Computed values

| Formula | Symmetry | Functional | Remark | Magnetic moment [μB per atom] |
|---|---|---|---|---|
| SrGeO3 | P21/c | r²SCAN | - | 0.00 |
| KScO2 | #166 | r²SCAN | - | 0.00 |
| La3NI3 | #11 | r2SCAN+rVV10 | - | 0.00 |
| PbO | #129 | HSE06 | - | 0.00 |
| K3W2N5 | #80 | r²SCAN | - | 0.00 |
| PrIr2Zn9 | #141 | r²SCAN | 4f moments left out | 0.00 |
| Ta18MoGe11 | #5 | r²SCAN | - | 0.00 |
| ZrTa3C4 | #221 | r²SCAN | - | 0.00 |
| CaY5Ag6 | #65 | r²SCAN | - | 0.00 |
| Er2OsAl4Si2 | #139 | r²SCAN | 4f moments left out | 0.00 |
| ordered Mg0.8Hg0.2S | #160 | r2SCAN+rVV10 | - | 0.00 |
| Sr(N3)2 | #70 | r2SCAN+rVV10 | - | 0.00 |
| Cu3Be | P4/mmm | r²SCAN | - | 0.00 |
| PbBr4 | #14 | r2SCAN+rVV10 | - | 0.00 |
| Co3FeO8 | Immm | r²SCAN | - | 0.42 |
| Ga2S3 | #167 | r2SCAN+rVV10 | - | 0.00 |